Calculations on AgGaSe$_{2}$O$_{8}$ in C2/m ([001] axis strained uniaxially by +3.6%) with r2SCAN yield an electron effective mass of 0.42 mₑ.